Computed values

second transition state in the aqueous cleavage of the Si-O bond of Si(OH)3-OHf(OH)3 (a cluster model of a silicate of Hf) by F⁻, 3 further explicit waters, etchant at 1 mol/L, associative path; at this point: 2 H transfers by B3LYP-D4/C-PCM → Si-O distance (bond to the leaving group) 1.771 Å, magnitude of the imaginary frequency 725 cm-1
clean Mo(110), C atom (bonded to H, 2 C and Mo; one of 4 alike) of intact adsorbed Mo(C6H6)2, 0.89 nm⁻² coverage by r²SCAN+rVV10 (remark: partly dissociated, with a bond stretched by over 18%) → bond length C-H 1.09 Å, shortest bond length C-C 1.45 Å, longest bond length C-C 1.50 Å, bond length C-Mo 2.37 Å, height above the adsorbate-free surface's top heavy atom 2.6 Å
bare Ge(100), with buckled dimers (p(2×2)), C atom (in C9H17N2Zr; bonded to H, 2 C and Zr; one of 5 alike) of the adsorbed product of the step ZrCp(NMe2)3 → Zr(C5H5)(NMe2)2* + NMe2*, coverage 0.78 per nm² by PBEsol ΔSCF on r²SCAN+rVV10 geometries (remark: not checked against measurements; the product may have lower forms; less sure, as electrons probably drifted into a level that the hole pulls down) → core-level C 1s binding-energy shift (relative to C bonded to H, 2 C and Zr in gaseous ZrCp(NMe2)3) 0.01 eV
3C-carborundum (F-43m, No. 216), complex of a B substitutional on C and a B substitutional on Si, 3C polytype, charge +1, C3v symmetry, local vibrational mode: the 2nd highest of 2, mostly of atoms other than the defect's B and B, 2-fold degenerate, in a phonon gap by r2SCAN meta-GGA (remark: its lab check passed, but had no case like this; a nearby empty level may soften the modes too much; may depend on the cell's size and k-points) → harmonic wavenumber 667 cm-1, harmonic wavenumber (from the fewer displacements used to compare functionals) 670 cm-1, harmonic wavenumber (¹⁰B in place of ¹¹B at both of the defect's B) 670 cm-1
BN (F-43m), Si on B's site next to interstitial H, charge +1, spin 1/2, about C3v symmetry, nucleus: H with 3 B at 1.60 Å, 1 Si at 1.63 Å and 3 N at 1.79 Å, part of the defect and with the most spin by HSE06 hybrid DFT (remark: this charge is never the stable one) → isotropic ¹H hyperfine coupling a 1231 MHz, axial ¹H hyperfine coupling b (A∥ = a + 2b) 11.3 MHz, net spin on the atom (in its Voronoi cell) 0.474 electrons, net s spin on the atom (in its PAW sphere) 0.306 electrons, net p spin on the atom (in its PAW sphere) 0.007 electrons
amorphous In-Ga-O with In:Ga = 1:2, O atom (bonded to 2 In and 1 Ga; 3.37 Å from the defect) at interstitial H (charge -1; as a hydroxyl; nearest metals Ga at 2.4 Å, Ga at 2.5 Å, Ga at 2.6 Å, Ga at 2.6 Å and In at 2.8 Å) by r2SCAN meta-GGA (remark: not checked against measurements; a learned potential made the glass; metals trap two of the electrons, and in HSE06 such forms are almost never as stable as charge +1; includes a lasting rearrangement of the glass; without the cell's charged background, about 0.2 eV higher per unit of positive charge; with the core hole its sign may differ) → initial-state O 1s binding-energy shift (relative to its element's mean in the defect-free film) -0.58 eV, initial-state O 1s binding-energy shift (relative to the same atom without the defect) -0.34 eV
amorphous mixed oxide of indium, gallium and zinc in the atomic proportions 3:1:1, O atom (bonded to 3 In at 2.03 to 2.10 Å), pristine, quenched model 8 by LAK on r²SCAN geometries (remark: such values missed their lab check; a learned potential made the glass) → quadrupole coupling C_Q of ¹⁷O 3.80 MHz
clean IrO2(110) slab, etch step SF6(g) → 3 F (each on 1 Ir) + SF3 (on 1 O) (SF6 breaking its S-F bond), 1.20 nm² surface cell by r²SCAN+rVV10 (remark: a structure isn't fully relaxed) → F-S distance at the transition state (a bond that the reaction breaks) 1.75 Å, lower bound on the transition state's imaginary frequency 413 cm-1
CoCp2 adsorbed on bare Rh(111), molecular adsorption, coverage 1.01 nm⁻² by rev-vdW-DF2 (remark: the same calculation in r2SCAN+rVV10 missed its lab check; partly dissociated, with a bond stretched by over 18%) → adsorption energy (negative if bound) -2.88 eV
vanadium-doped R3m InGaZnO4 with a dopant concentration of 1.4×10²¹ cm⁻³ (11.1% of the zinc sites), periodically doped crystal, Ga and Zn segregated by layer, neutral dopants, cell held at the pristine r2SCAN size and shape, no spin-orbit interaction by r2SCAN meta-GGA (remark: the same calculation in HSE06 missed its lab check) → Fermi level above the valence band edge 3.235 eV, rise of the absorption edge 1.494 eV, optical effective mass of the electrons 0.475 m_e, unscreened plasma energy 1.99 eV
gallium monoarsenide, Ag substitutional on Ga, spin-polarized, total moment 2 μB at charge state 0 and 1 μB at charge state -1 by HISS (remark: this method missed its lab check) → transition level above valence band (0/-1) 0.38 eV, transition level below conduction band (0/-1) 1.34 eV [measured: GaAs (F-43m): defect level above the valence band = 0.24 eV (for Ag, acceptor, substitutional on Ga site, optical absorption), defect level above the valence band = 0.238 eV (single crystal, for Ag, acceptor)]
the aqueous cleavage of the Si-Ge bond of Si(GeH3)(OH)2-GeH3 (a cluster model of SiGe) by F⁻, 6 further explicit waters, etchant at 1 mol/L, associative path by ωB97M-V/SMD//B3LYP-D4 (remark: this method missed its lab check; the change with temperature is unreliable; ωB97M-V's barriers for Ge and SiGe are far above those from measured etch rates) → Gibbs energy barrier at 80 °C (largest rise from the reactants or any minimum reached first) 40.1 kJ/mol, log10 of the Eyring rate per bond in s⁻¹ (80 °C, 1 mol/L of etchant) 6.9
tetragonal germanium(IV) oxide, Ta substitutional on Ge, spin-polarized, total moment 0 μB at charge state +1 and 1 μB at charge state 0 by HSE06 hybrid DFT (remark: such values missed their lab check) → relaxation energy (charge +1, from the geometry of charge 0) 0.78 eV, Huang Rhys factor (charge +1, from the geometry of charge 0) 11, effective phonon energy (charge +1, along the +1/0 configuration coordinate) 61 meV, relaxation energy (charge 0, from the geometry of charge +1) 0.76 eV, Huang Rhys factor (charge 0, from the geometry of charge +1) 11, effective phonon energy (charge 0, along the +1/0 configuration coordinate) 59 meV
pristine AlN (10-10) facet, C atom (bonded to 3 H and C; 2.4 Å above the adsorbate-free surface's top heavy atom; one of 2 alike) of intact adsorbed AlEt3, 1.08 nm⁻² coverage by HSE06 ΔSCF on r²SCAN+rVV10 geometries (remark: not checked against measurements; partly dissociated, with a bond stretched by over 18%; at best metastable, as a reacted form is lower) → core-level C 1s binding-energy shift (relative to C bonded to 3 H and C in gaseous AlEt3) -0.49 eV
lanthanum- and cerium-doped Pca2_1 Hf0.5Zr0.5O2 with the two dopants on 6.25% and 3.12% of the cation sites respectively and 1.56% of the O sites vacant for charge compensation, unstressed, one Zr15Hf14La2CeO63 SQS, uniform polarization inversion, polar → tetragonal → reversed polar by r²SCAN+rVV10 (remark: this method missed its lab check; the tetragonal structure is distorted; real films switch at far lower fields) → intrinsic coercive field from the path's steepest slope (forward) 15.6 MV/cm, intrinsic coercive field from the path's steepest slope (backward) 9.6 MV/cm
bromellite (beryllium monoxide), Pb substitutional on Be, Δμ_i = 0 for all elements, relative to the elemental phases by r²SCAN with HSE06 band edges (remark: not converged with the cell's size; not checked against measurements) → formation energy with Fermi level in mid gap 10.36 eV, most stable charge with Fermi level in mid gap 0.00 e